Formula, Symmetry, Case, Method, Remark, Energy of formation [eV]
CuS2, Pa-3, "neutral Cu vacancy, 24-atom cell, S-rich", PBEsol, -, 0.22
BZO, "Cmmm, orthorhombic", "Ba_Zr (q = 0) center, (110) biaxial strain ε = +0.8%, 30-atom cell, relative to the pure elements", MACE-MPA-0 (machine-learned potential), -, 9.17
CuBa2HgO4, "P4/mmm, tetragonal", "Hg_i (q = 0) center, 32-atom supercell, elemental reference states", MACE-MPA-0 (machine-learned potential), -, 1.50
Al5GaP6, "P3m1, trigonal", "Vac_Al (q = 0) center (site 3 of 5), 36-atom supercell, elemental reference states", PET-OMat-S (machine-learned potential), -, 4.92
Nb6BC3, C2, "neutral B-on-C antisite (next to 1 C and 8 Nb), 30-atom cell, from the pure elements", PBEsol, -, -1.18
willemite-II silicon nitride, -, "O_i (q = 0) center, 56-atom supercell, N-rich conditions", PBEsol, -, 1.74
Al10CuTa, "P-1, triclinic", "Vac_Al (q = 0) center (next to 10 Al, 1 Cu and 1 Ta), 36-atom supercell, elemental reference states", MACE-MPA-0 (machine-learned potential), -, 0.89
ordered inverse spinel zinc orthotitanate, -, "Vac_Ti (q = 0) center, 28-atom supercell, elemental reference states", PBE, -, 13.18
ordered Si0.5Ge0.5, "C2/m, monoclinic", "Vac_Si (q = 0) center, biaxial ε_∥ = -1% in (11-20) ({110} in cubic indices), 36 atoms/cell, Si-rich chemical potentials", PBEsol, doubtful, 2.40
rutile germania, "P42/mnm, tetragonal", "H_i (q = 0) center, 24-atom supercell, Ge-rich conditions", RPBE, doubtful: it includes the strain energy of another functional's geometry, 2.28
WMoSi4, Cmmm, "neutral W-on-Mo antisite, 36-atom cell, from the pure elements", r²SCAN, doubtful: it includes the strain energy of another functional's geometry, 0.49
β-yttrium pyrosilicate, "C2/m, monoclinic", "Vac_Si (q = 0) center, 33-atom supercell, elemental reference states", SCAN, doubtful: it includes the strain energy of another functional's geometry, 15.32
BiFe2AlO6, R3, "neutral Bi vacancy, 40-atom cell, from the pure elements", AM05, doubtful: it includes the strain energy of another functional's geometry, 2.47
NiPd2PtSi4, "Pm, monoclinic", "Vac_Si (q = 0) center (site 3 of 4), 32-atom supercell, elemental reference states", PBE, -, 1.11
Zn2SSe, P-4m2, "neutral S-on-Se antisite, 32-atom cell, from the pure elements", MACE-MPA-0 (machine-learned potential), -, -0.19
ruthenium(IV) oxide, "P42/mnm, tetragonal", "Vac_Ru (q = 0) center, in-plane strain: +1% biaxial, plane: (001), cell size: 24 atoms, μ_Ru at the Ru-rich limit", BLYP, doubtful: it includes the strain energy of another functional's geometry, 3.19
AlB2-type TiB2, P6/mmm, "neutral Ti vacancy, 24-atom cell, B-rich", r²SCAN, -, 2.22
Cd3ZnTe4, P-43m, "neutral Te vacancy, 32-atom cell, from the pure elements", PBEsol, -, 2.40
silicon dioxide, "P1, triclinic", "Vac_O (q = 0) center (site 4 of 8), 24-atom supercell, O-rich conditions", vdW-DF-C09, doubtful: it includes the strain energy of another functional's geometry, 5.29
ordered In0.25Ga0.25Al0.5N, "Pm, monoclinic", "Ga_Al (q = 0) center (site 1 of 2), 32-atom supercell, elemental reference states", PBE, doubtful: it includes the strain energy of another functional's geometry, 2.00
ordered In0.75Ga0.25N, "P3m1, trigonal", "Ga_i (q = 0) center, 32-atom supercell, elemental reference states", PBEsol, doubtful: it includes the strain energy of another functional's geometry, 4.03
Sn2Si4C5Ge, "P3m1, trigonal", "Vac_Sn (q = 0) center (site 2 of 2), 36-atom supercell, elemental reference states", PBEsol, -, 3.51
β-MoB, Cmcm, "neutral O interstitial, 28-atom cell, Mo-rich", r²SCAN, doubtful: it includes the strain energy of another functional's geometry, 3.50
ordered Zr0.5Ti0.5Si2, "F222, orthorhombic", "B_i (q = 0) center, 36-atom supercell, elemental reference states", PBEsol, -, -0.07
HfWCN, P3m1, "neutral C vacancy, 36-atom cell, from the pure elements", LAK, doubtful: it includes the strain energy of another functional's geometry, 2.45
ordered HgAl1.5In0.5Se4, "C2, monoclinic", "Vac_Se (q = 0) center (site 1 of 4), 28-atom supercell, elemental reference states", PBEsol, -, 2.19
W2NbSi6, "C2/m, monoclinic", "Vac_Si (q = 0) center (next to 5 Si and 5 W), 27-atom supercell, elemental reference states", PBE, -, 2.84
Pb2MoZrHf2, "C2/m, monoclinic", "Vac_Zr (q = 0) center, 36-atom supercell, elemental reference states", PW91, doubtful: it includes the strain energy of another functional's geometry, 2.10
GaAl2InO6, R3, "neutral Ga-on-In antisite, 40-atom cell, from the pure elements", PET-OMat-S (machine-learned potential), -, -0.75
AlB2-type yttrium diboride, "P6/mmm, hexagonal", "O_i (q = 0) center, 24-atom supercell, Y-rich conditions", r²SCAN, doubtful: it includes the strain energy of another functional's geometry, -2.27
ZrSc2SrO6, "Pmc21, orthorhombic", "Sc_i (q = 0) center, 40-atom supercell, elemental reference states", r2SCAN+rVV10, doubtful: it includes the strain energy of another functional's geometry, 5.92
scandium aluminate, "R32, rhombohedral", "Sc_Al (q = 0) center, 40-atom supercell, elemental reference states", r2SCAN+rVV10, doubtful: it includes the strain energy of another functional's geometry, -1.28